Simulation summary

PBE+D3 run on orthorhombic ordered Ga₀.₇₅Al₀.₂₅P (space group Amm2), P = 1.5 GPa finished: electron band mass = 0.29 m_e
WC run on orthorhombic ordered Sn₀.₅Ge₀.₂₅Si₀.₂₅O₂ (space group Cmmm) finished: electron band mass = 0.23 m_e
GLLB-SC run on rhombohedral Ga1 O3 Sc1 (space group R3c), -3% strain along [0001], no Poisson relaxation finished: electron band mass = 0.51 m_e
SCAN run on cubic sodium hexafluorogallate (space group Fm-3m) finished: electron band mass = 0.56 m_e